Relaxed structures from a DFT study of the gas-phase ligand exchange HfH3F + SiH4 → HfH4 + SiH3F

They can include metastable forms and fragments. Learned potentials proposed many of the starting structures.

The products' complex (1 F, 7 H, 1 Hf and 1 Si atoms, singlet), relaxed in ωB97X-D3(BJ):
10
pbc="F F F"
Hf -0.12 -0.805 -0.998
F 0.445 2.401 1.06
H -0.5 -2.604 -0.785
H 1.488 -0.688 -1.905
H -0.22 -0.865 0.934
Si 0.12 0.817 1.071
H -1.013 0.846 0.017
H 1.259 0.38 0.12
H 0.01 0.598 2.524
H -1.467 -0.08 -2.039
